Calculations on the monoclinic InGaAlP₃(010) surface [Cm] (7.9 Å thick layer) with DFT (PBEsol) yield a mean nearest-neighbor separation of 2.367 angstrom, a geometric slab thickness excluding atomic radii of 6.472 angstrom and a minimum interatomic distance of 2.317 angstrom. Calculations on the orthorhombic GeSi₄C(010) surface [Imm2] (5.5 Å thick layer) with DFT (PBEsol) yield a mean nearest-neighbor separation of 2.118 angstrom, a geometric slab thickness excluding atomic radii of 4.574 angstrom and a minimum interatomic distance of 1.878 angstrom. Calculations on the orthorhombic Ti₂HfCN₂(010) surface [Imm2] (6.5 Å thick layer) with r2SCAN meta-GGA yield a mean nearest-neighbor separation of 2.114 angstrom, a geometric slab thickness excluding atomic radii of 4.463 angstrom and a minimum interatomic distance of 2.047 angstrom. Calculations on the tetragonal Nb₄CN₂(100) surface [I4/mmm] (11.1 Å thick layer) with DFT (PBE) yield a mean nearest-neighbor separation of 2.133 angstrom, a geometric slab thickness excluding atomic radii of 9.215 angstrom and a minimum interatomic distance of 2.069 angstrom. Calculations on the (010) surface of Ta2O5 [Cmmm] (19.5 Å film) with r2SCAN meta-GGA yield a mean nearest-neighbor separation of 1.933 angstrom, a geometric slab thickness excluding atomic radii of 17.57 angstrom and a minimum interatomic distance of 1.882 angstrom. Calculations on the trigonal CaCd₂As₂(112̄0) surface [P3̄m1] (6.6 Å thick layer) with DFT (PBEsol) yield a mean nearest-neighbor separation of 2.718 angstrom, a geometric slab thickness excluding atomic radii of 4.772 angstrom and a minimum interatomic distance of 2.658 angstrom. Calculations on the trigonal ordered Cd₀.₅Zn₀.₅Te(112̄0) surface [P3m1] (8.8 Å thick layer) with r2SCAN meta-GGA yield a mean nearest-neighbor separation of 2.655 angstrom, a geometric slab thickness excluding atomic radii of 7.420 angstrom and a minimum interatomic distance of 2.577 angstrom. With DFT (PBEsol), we obtain for the monoclinic PtNiAl₂(100) surface [P2₁] (4.7 Å thick layer) a mean nearest-neighbor separation of 2.429 angstrom, a geometric slab thickness excluding atomic radii of 3.015 angstrom and a minimum interatomic distance of 2.419 angstrom.